With DFT-HSE06, we obtain for Ni3Au2In2 in R-3m a theoretical band gap of 0.00 eV. With DFT-r2SCAN, we obtain for Fe3PtNi4 in Cmmm a density of 10.57 g/cm³, a mean distance to the nearest neighbour of 2.530 Å, a lattice constant a of 5.117 Å, a lattice constant b of 10.24 Å, a lattice constant c of 3.583 Å and a mean distance from Fe to its 12 nearest neighbours of 2.546 Å. With r²SCAN+D3(BJ), we obtain for a two-dimensional crystal of VPt2S4Te2 in C2/m (2 layers) a magnetic moment of 0.14 μB per atom. With PET-OMat-S (machine-learned potential), we obtain for the Sc6NiZn5 (010) surface in Cmmm (20.8 Å film) a surface energy of 1.20 J/m².